First-principles data

[DFT-r2SCAN] a-InGaO (In:Ga = 1:1), In atom (with a share of the trapped electrons; neighbours O at 2.12, 2.14, 2.16, 2.18 and 2.20 Å; nearest metal Ga at 3.04 Å; 2.37 Å from the defect) at an O vacancy (charge 0; the missing O was bonded to 3 In and 1 Ga; nearest metals In at 1.7 Å, In at 2.0 Å, In at 2.4 Å, Ga at 2.4 Å and Ga at 3.4 Å) (remark: a learned potential made the glass): gain of s electrons in the atom's sphere (relative to the same atom without the defect) = 0.04
[DFT-r2SCAN] a-InZnO (In:Zn = 1:5), Zn atom (with a share of the trapped electrons; neighbours O at 1.99, 2.02 and 2.05 Å; nearest metal In at 2.74 Å; 3.77 Å from the defect) at interstitial H (charge -1; as a hydroxyl; nearest metals Zn at 2.4 Å, Zn at 2.5 Å, Zn at 2.7 Å, Zn at 2.8 Å and In at 2.8 Å) (remark: a learned potential made the glass; it may ionize in a larger cell; metals trap two of the electrons, and in HSE06 such forms are almost never as stable as charge +1; includes a lasting rearrangement of the glass): gain of s electrons in the atom's sphere (relative to the same atom without the defect) = 0.05
[DFT-r2SCAN] amorphous In-Ga-Zn-O (In:Ga:Zn = 1:3:6), Zn atom (with a share of the trapped electrons; neighbours O at 1.90, 1.99 and 2.07 Å; nearest metal Ga at 2.38 Å; 4.61 Å from the defect) at an O vacancy holding one H (charge -1; as H on metal; the missing O was bonded to 2 Ga and 1 Zn; nearest metals Ga at 1.7 Å, Zn at 1.9 Å, Ga at 2.5 Å, Zn at 3.2 Å and Ga at 3.3 Å) (remark: a learned potential made the glass; it may ionize in a larger cell; metals trap two of the electrons, and in HSE06 such forms are almost never as stable as charge +1): gain of s electrons in the atom's sphere (relative to the same atom without the defect) = 0.09
[DFT-r2SCAN] a-InZnO (In:Zn = 1:2), Zn atom (with a share of the trapped electrons; neighbours O at 1.93 and 1.97 Å; nearest metal Zn at 2.47 Å; 1.83 Å from the defect) at an O vacancy (charge 0; the missing O was bonded to 5 Zn; nearest metals Zn at 1.7 Å, Zn at 1.8 Å, Zn at 2.0 Å, Zn at 2.1 Å and Zn at 2.5 Å) (remark: a learned potential made the glass; it may ionize in a larger cell): gain of s electrons in the atom's sphere (relative to the same atom without the defect) = 0.09
[DFT-r2SCAN] a-GaZnO (Ga:Zn = 1:2), Zn atom (with a share of the trapped electrons; neighbours O at 2.00, 2.18 and 2.19 Å; nearest metal Ga at 2.52 Å; 1.5 Å from the defect) at an O vacancy (charge 0; the missing O was bonded to 2 Ga and 1 Zn; nearest metals Zn at 1.5 Å, Ga at 1.9 Å, Ga at 2.4 Å, Zn at 3.2 Å and Zn at 3.4 Å) (remark: a learned potential made the glass): gain of s electrons in the atom's sphere (relative to the same atom without the defect) = 0.09
[DFT-r2SCAN] amorphous In-Ga-Zn oxide (In:Ga:Zn = 2:1:2), In atom (with a share of the trapped electrons; neighbours O at 2.06, 2.22, 2.22 and 2.25 Å; nearest metal In at 2.84 Å; 2.06 Å from the defect) at an O vacancy with one H 2.9 Å away (charge -1; as H on metal; the missing O was bonded to 2 Ga and 1 Zn; the metals nearest to the vacant site are In at 2.1 Å, In at 2.1 Å, Zn at 2.2 Å, Zn at 3.3 Å and Ga at 3.4 Å) (remark: a learned potential made the glass; it may ionize in a larger cell; metals trap two of the electrons, and in HSE06 such forms are almost never as stable as charge +1; includes a lasting rearrangement of the glass): gain of s electrons in the atom's sphere (relative to the same atom without the defect) = 0.11
[DFT-r2SCAN] amorphous In-Ga-Zn-O (In:Ga:Zn = 4:1:1), In atom (with a share of the trapped electrons; neighbours O at 2.11, 2.18 and 2.20 Å; nearest metal In at 2.77 Å; 2.84 Å from the defect) at interstitial H (charge -1; as a hydroxyl; nearest metals Ga at 2.5 Å, Ga at 2.5 Å, In at 2.6 Å, In at 2.7 Å and In at 2.8 Å) (remark: a learned potential made the glass; the structure isn't a minimum in HSE06; metals trap two of the electrons, and in HSE06 such forms are almost never as stable as charge +1): gain of s electrons in the atom's sphere (relative to the same atom without the defect) = 0.19
[DFT-r2SCAN] amorphous In-Ga-Zn-O (In:Ga:Zn = 1:4:1), In atom (with a share of the trapped electrons; neighbours O at 2.14, 2.23, 2.42 and 2.47 Å; nearest metal Zn at 2.71 Å; 4.24 Å from the defect) at interstitial H (charge -1; as a hydroxyl; nearest metals Ga at 2.4 Å, Zn at 2.5 Å, Ga at 2.8 Å, In at 2.8 Å and Zn at 3.0 Å) (remark: a learned potential made the glass; metals trap two of the electrons, and in HSE06 such forms are almost never as stable as charge +1): gain of s electrons in the atom's sphere (relative to the same atom without the defect) = 0.26
[DFT-r2SCAN] a-InZnO (In:Zn = 5:1), In atom (with a share of the trapped electrons; neighbours O at 2.02, 2.16 and 2.29 Å; nearest metal In at 2.89 Å; 2.79 Å from the defect) at interstitial H (charge -1; as a hydroxyl; nearest metals Zn at 2.6 Å, In at 2.6 Å, In at 2.7 Å, In at 2.8 Å and In at 2.8 Å) (remark: a learned potential made the glass; it may ionize in a larger cell; metals trap two of the electrons, and in HSE06 such forms are almost never as stable as charge +1; includes a lasting rearrangement of the glass): gain of s electrons in the atom's sphere (relative to the same atom without the defect) = 0.18
[DFT-r2SCAN] a-InGaO (In:Ga = 1:5), Ga atom (with a share of the trapped electrons; neighbours O at 1.89, 1.91 and 1.94 Å; nearest metal Ga at 2.47 Å; 2.8 Å from the defect) at interstitial H (charge -1; as a hydroxyl; nearest metals Ga at 2.6 Å, In at 2.7 Å, Ga at 2.8 Å, Ga at 3.1 Å and Ga at 3.2 Å) (remark: a learned potential made the glass; metals trap two of the electrons, and in HSE06 such forms are almost never as stable as charge +1; includes a lasting rearrangement of the glass): gain of s electrons in the atom's sphere (relative to the same atom without the defect) = 0.08
[DFT-r2SCAN] amorphous In-Ga-Zn-O (In:Ga:Zn = 3:1:1), Zn atom (with a share of the trapped electrons; neighbours O at 1.95 and 2.04 Å; H at 1.68 Å; nearest metal In at 2.57 Å; 1.68 Å from the defect) at an O vacancy holding one H (charge -1; as H on metal; the missing O was bonded to 2 In and 2 Zn; nearest metals Zn at 1.7 Å, Zn at 1.9 Å, In at 2.4 Å, Zn at 2.5 Å and Ga at 3.2 Å) (remark: a learned potential made the glass; it may ionize in a larger cell; metals trap two of the electrons, and in HSE06 such forms are almost never as stable as charge +1; includes a lasting rearrangement of the glass): gain of s electrons in the atom's sphere (relative to the same atom without the defect) = 0.09
[DFT-r2SCAN] amorphous In-Ga-Zn oxide (In:Ga:Zn = 2:3:1), In atom (with a share of the trapped electrons; neighbours O at 2.09, 2.16, 2.31 and 2.54 Å; nearest metal In at 2.83 Å; 4.63 Å from the defect) at interstitial H (charge -1; as a hydroxyl; nearest metals In at 2.6 Å, Ga at 2.6 Å, In at 2.7 Å, Ga at 2.8 Å and In at 2.8 Å) (remark: a learned potential made the glass; metals trap two of the electrons, and in HSE06 such forms are almost never as stable as charge +1; includes a lasting rearrangement of the glass): gain of s electrons in the atom's sphere (relative to the same atom without the defect) = 0.12
[DFT-r2SCAN] a-GaZnO (Ga:Zn = 5:1), Ga atom (with a share of the trapped electrons; neighbours O at 1.89, 1.90, 1.95 and 2.10 Å; nearest metal Ga at 2.38 Å; 1.45 Å from the defect) at an O vacancy with one H 3.9 Å away (charge -1; as H on metal; the missing O was bonded to 2 Ga and 2 Zn; the metals nearest to the vacant site are Ga at 1.4 Å, Ga at 1.7 Å, Ga at 2.1 Å, Ga at 3.0 Å and Ga at 3.6 Å) (remark: a learned potential made the glass; metals trap two of the electrons): gain of s electrons in the atom's sphere (relative to the same atom without the defect) = 0.09
[DFT-r2SCAN] a-GaZnO (Ga:Zn = 2:1), Ga atom (with a share of the trapped electrons; neighbours O at 1.88 and 1.90 Å; H at 1.79 Å; nearest metal Zn at 2.32 Å; 1.4 Å from the defect) at an O vacancy holding one H (charge -1; as H on metal; the missing O was bonded to 2 Ga and 1 Zn; nearest metals Ga at 1.4 Å, Zn at 1.8 Å, Ga at 2.2 Å, Ga at 3.1 Å and Ga at 3.2 Å) (remark: a learned potential made the glass; metals trap two of the electrons): gain of s electrons in the atom's sphere (relative to the same atom without the defect) = 0.19
[DFT-r2SCAN] amorphous In-Ga-Zn-O (In:Ga:Zn = 5:1:6), In atom (with a share of the trapped electrons; neighbours O at 2.10, 2.32, 2.35, 2.39 and 2.47 Å; nearest metal Zn at 2.72 Å; 2.86 Å from the defect) at interstitial H (charge -1; as a hydroxyl; nearest metals Zn at 2.6 Å, In at 2.7 Å, Ga at 2.8 Å, In at 2.9 Å and In at 2.9 Å) (remark: a learned potential made the glass; it may ionize in a larger cell; metals trap two of the electrons, and in HSE06 such forms are almost never as stable as charge +1): gain of s electrons in the atom's sphere (relative to the same atom without the defect) = 0.18
[DFT-r2SCAN] underdense amorphous InGaZnO4 of density 5.24 g/cm³, Zn atom (with a share of the trapped electrons; neighbours O at 1.89 and 1.95 Å; nearest metal Zn at 2.56 Å; 1.77 Å from the defect) at an O vacancy with one H 3.7 Å away (charge -1; as H on metal; the missing O was bonded to 1 In and 2 Zn; the metals nearest to the vacant site are In at 1.7 Å, Zn at 1.8 Å, Zn at 1.9 Å, Zn at 2.5 Å and Zn at 3.2 Å) (remark: a learned potential made the glass; metals trap two of the electrons, and in HSE06 such forms are almost never as stable as charge +1): gain of s electrons in the atom's sphere (relative to the same atom without the defect) = 0.08
[DFT-r2SCAN] amorphous In-Ga oxide (In:Ga = 2:1), In atom (with a share of the trapped electrons; neighbours O at 2.16, 2.25, 2.25 and 2.27 Å; nearest metal In at 2.86 Å; 1.89 Å from the defect) at an O vacancy holding one H (charge -1; as H on metal; the missing O was bonded to 3 In and 1 Ga; nearest metals In at 1.9 Å, Ga at 2.1 Å, In at 2.1 Å, In at 2.6 Å and In at 3.3 Å) (remark: a learned potential made the glass; the structure isn't a minimum in HSE06; it may ionize in a larger cell; metals trap two of the electrons, and in HSE06 such forms are almost never as stable as charge +1): gain of s electrons in the atom's sphere (relative to the same atom without the defect) = 0.16
[DFT-r2SCAN] amorphous In-Ga-Zn oxide (In:Ga:Zn = 5:1:3), In atom (with a share of the trapped electrons; neighbours O at 2.10, 2.24, 2.25 and 2.33 Å; nearest metal Zn at 2.58 Å; 2.61 Å from the defect) at interstitial H (charge -1; as a hydroxyl; nearest metals In at 2.5 Å, In at 2.6 Å, In at 2.6 Å, Ga at 2.7 Å and Zn at 3.0 Å) (remark: a learned potential made the glass; it may ionize in a larger cell; metals trap two of the electrons, and in HSE06 such forms are almost never as stable as charge +1): gain of s electrons in the atom's sphere (relative to the same atom without the defect) = 0.16
[DFT-r2SCAN] amorphous In-Ga-Zn-O (In:Ga:Zn = 1:1:4), In atom (with a share of the trapped electrons; neighbours O at 2.11, 2.12 and 2.12 Å; nearest metal In at 2.80 Å; 1.77 Å from the defect) at an O vacancy with one H 3.6 Å away (charge -1; as H on metal; the missing O was bonded to 2 In and 2 Zn; the metals nearest to the vacant site are In at 1.8 Å, In at 2.1 Å, Zn at 2.3 Å, Zn at 2.4 Å and In at 3.5 Å) (remark: a learned potential made the glass; it may ionize in a larger cell; metals trap two of the electrons, and in HSE06 such forms are almost never as stable as charge +1): gain of s electrons in the atom's sphere (relative to the same atom without the defect) = 0.14
[DFT-r2SCAN] amorphous In-Ga-Zn-O (In:Ga:Zn = 2:1:1), In atom (with a share of the trapped electrons; neighbours O at 2.15, 2.22, 2.30, 2.41 and 2.50 Å; nearest metal Ga at 2.80 Å; 1.76 Å from the defect) at an O vacancy holding one H (charge -1; as H on metal; the missing O was bonded to 1 In, 1 Ga and 1 Zn; nearest metals Ga at 1.5 Å, In at 1.8 Å, Zn at 2.1 Å, In at 3.6 Å and In at 3.6 Å) (remark: a learned potential made the glass; it may ionize in a larger cell; metals trap two of the electrons, and in HSE06 such forms are almost never as stable as charge +1): gain of s electrons in the atom's sphere (relative to the same atom without the defect) = 0.11
[DFT-r2SCAN] a-InGaO (In:Ga = 3:1), In atom (with a share of the trapped electrons; neighbours O at 2.07, 2.10, 2.11 and 2.54 Å; nearest metal Ga at 2.67 Å; 1.87 Å from the defect) at an O vacancy holding one H (charge -1; as H on metal; the missing O was bonded to 3 In and 1 Ga; nearest metals Ga at 1.7 Å, In at 1.9 Å, In at 2.4 Å, In at 2.5 Å and In at 3.6 Å) (remark: a learned potential made the glass; it may ionize in a larger cell; metals trap two of the electrons, and in HSE06 such forms are almost never as stable as charge +1): gain of s electrons in the atom's sphere (relative to the same atom without the defect) = 0.08
[DFT-r2SCAN] amorphous Ga2O3, Ga atom (with a share of the trapped electrons; neighbours O at 1.89, 1.90 and 1.93 Å; nearest metal Ga at 2.52 Å; 4.05 Å from the defect) at an O vacancy holding one H (charge -1; as H on metal; the missing O was bonded to 3 Ga; nearest metals Ga at 2.0 Å, Ga at 2.0 Å, Ga at 2.6 Å, Ga at 2.7 Å and Ga at 3.0 Å) (remark: a learned potential made the glass; metals trap two of the electrons): gain of s electrons in the atom's sphere (relative to the same atom without the defect) = 0.10
[DFT-r2SCAN] amorphous In-Ga-Zn oxide (In:Ga:Zn = 1:1:2), Zn atom (with a share of the trapped electrons; neighbours O at 1.96, 2.01 and 2.10 Å; nearest metal In at 2.75 Å; 1.94 Å from the defect) at an O vacancy with one H 4.3 Å away (charge -1; as H on metal; the missing O was bonded to 2 In and 2 Zn; the metals nearest to the vacant site are In at 1.7 Å, Zn at 1.9 Å, Zn at 2.0 Å, Zn at 2.6 Å and Zn at 3.3 Å) (remark: a learned potential made the glass; it may ionize in a larger cell; metals trap two of the electrons, and in HSE06 such forms are almost never as stable as charge +1; includes a lasting rearrangement of the glass): gain of s electrons in the atom's sphere (relative to the same atom without the defect) = 0.06
[DFT-r2SCAN] a-InZnO (In:Zn = 2:1), In atom (with a share of the trapped electrons; neighbours O at 2.14, 2.15 and 2.22 Å; nearest metal Zn at 2.69 Å; 3.23 Å from the defect) at an O vacancy holding one H (charge -1; as H on metal; the missing O was bonded to 2 In and 2 Zn; nearest metals Zn at 2.1 Å, Zn at 2.2 Å, In at 2.5 Å, In at 2.5 Å and In at 3.2 Å) (remark: a learned potential made the glass; the structure isn't a minimum in HSE06; it may ionize in a larger cell; metals trap two of the electrons, and in HSE06 such forms are almost never as stable as charge +1; includes a lasting rearrangement of the glass): gain of s electrons in the atom's sphere (relative to the same atom without the defect) = 0.27